PBE0-D3(BJ)/SMD//B3LYP-D4 gives the aqueous cleavage of the Ge-Si bond of Ge(OH)-Si at a corner of a ten-atom cage cut from silicon and capped with H, as on a (111) face, with Si elsewhere (a cluster model of SiGe) by HF (3 further explicit waters, etchant at 1 mol/L, a second alternative to the lowest path found, direct path with no adduct) (remark: this method missed its lab check; rough, as a constrained structure stands in for a saddle; ωB97M-V's barriers for Ge and SiGe are far above those from measured etch rates) a Gibbs free energy barrier at 25 °C (largest rise from the reactants or any preceding minimum) of 155.6 kJ mol⁻¹.

transition-state theory on ωB97M-V//r2SCAN+rVV10 with a CCSD(T) cluster correction gives the reaction O-H* + AlMe3 → O-AlMe2* + CH4 (first ligand exchange) on α-quartz SiO2(10-10) (7.6 vicinal silanols nm⁻²) (slab model with a 1.31 nm² lateral cell) (remark: r2SCAN+rVV10 missed its lab check on barriers) a log10 of the number of barrier crossings per second per free site from the gas at 1 Torr, 200 °C of 4.5, a log10 of the number of barrier crossings per second per free site from the gas at 1 Torr, 300 °C of 3.6, a log10 of the number of barrier crossings per second per free site from the gas at 1 Torr, 400 °C of 2.9, a common logarithm of the rate constant in s⁻¹ for the adsorbed reactant to cross the barrier at 100 °C of 4.9, a common logarithm of the rate constant in s⁻¹ for the adsorbed reactant to cross the barrier at 200 °C of 6.5 and a common logarithm of the rate constant in s⁻¹ for the adsorbed reactant to cross the barrier at 300 °C of 7.5.

HSE06 gives interstitial H atom in the vicinity of the a-HfO2/a-In2O3 interface (2.1 Å inside a-HfO2 from interface 1, coordinated by 1 O (q = +1) or by 2 Hf and 1 In (q = -1)) (remark: one site in one model) a net magnetic moment (spin only) in charge state +1 of 0.00 μ_B, a H–O bond length, the shortest bond of the H atom, in charge state +1 of 0.982 Å and an IAO partial charge on H (charge state +1) of 0.37 e.

r2SCAN predicts that Sb migration by the vacancy mechanism in Ni2Si in Pnma (starting from Sb on Ni's site and a vacancy of Ni, whose lowest pair has Sb moved to Si's site, axes b < a < c) has a Bader atomic charge of antimony in the transition-state configuration of 0.14 e, a Sb magnetic moment at the saddle point of 0 μ_B, a relaxation volume at the saddle point of 14.3 Å³, a shortest Sb–Ni separation in the transition-state geometry of 2.50 Å and a shortest Sb–Si separation in the transition-state geometry of 2.59 Å.